Task: estimate the r2SCAN+U result for LiCe2TiO6 (P2_1/c, monoclinic).
Answer: formation energy per atom -3.44 eV/atom

Task: estimate the r2SCAN+rVV10 result for La5AlSe4 (I4/m).
Answer: formation energy per atom -1.88 eV/atom

Q: What does DFT (r2SCAN) give for Ti4FeCu (P4/mmm, tetragonal)?
A: The formation energy per atom is -0.10 eV/atom.

Task: estimate the DFT (r2SCAN) result for cubic SrTcO3.
Answer: formation energy per atom -2.42 eV/atom

Task: estimate the r2SCAN+rVV10 result for C4H12Cl4FeN (Pma2).
Answer: formation energy per atom -0.46 eV/atom

Task: estimate the DFT (r2SCAN) result for TbCo9Si4 (I4/mcm, tetragonal).
Answer: formation energy per atom -0.40 eV/atom

Q: What does DFT (r2SCAN) give for SrCuAl (P4/nmm, tetragonal)?
A: The formation energy per atom is -0.21 eV/atom.

Task: estimate the DFT (r2SCAN) result for Zr5Ge3 (P6_3/mcm, hexagonal).
Answer: formation energy per atom -0.87 eV/atom

Q: What does DFT (r2SCAN) give for La2MgIn9 (P4/mmm, tetragonal)?
A: The formation energy per atom is -0.41 eV/atom.

Task: estimate the DFT (r2SCAN) result for CaAlIrO6 (P-31c, trigonal).
Answer: formation energy per atom -1.95 eV/atom

Task: estimate the r2SCAN+rVV10 result for Cs2KSmCl6 (Fm-3m).
Answer: formation energy per atom -2.52 eV/atom

Task: estimate the r2SCAN+rVV10 result for Na2PbNpCl8 (P2/m).
Answer: formation energy per atom -1.94 eV/atom

Q: What does DFT (r2SCAN) give for CaAgSn2 (Cmcm, orthorhombic)?
A: The formation energy per atom is -0.36 eV/atom.

Task: estimate the DFT (r2SCAN) result for Ba3Pd2Sn3 (Cmcm, orthorhombic).
Answer: formation energy per atom -0.75 eV/atom

Q: What does r2SCAN+U+rVV10 give for AgFeBrCl3 (P1, triclinic)?
A: The formation energy per atom is -0.79 eV/atom.

Q: What does DFT (r2SCAN) give for ordered Hf0.5Ti0.5P (P-6m2, hexagonal)?
A: The formation energy per atom is -1.37 eV/atom.